Calculated properties

Formula & Symmetry & Case & Functional & Result \\
\hline
Al1 Cu1 Hg2 Te4 & #31 & temperature: 300, bands: hse06, carriers: electrons, doping: 19 & r2SCAN's bands fitted to HSE06's (with spin-orbit coupling) & electronic band gap used (HSE06 hybrid functional, spin-orbit effects included) 0.74 eV \\
Cs2CuTaSe4 & Fddd & - & r2SCAN meta-GGA & ρ$_{calc}$ 4.97 g/cm³; ΔE vs. competing phases -17 meV/atom; atomization energy per atom 4.10 eV/atom \\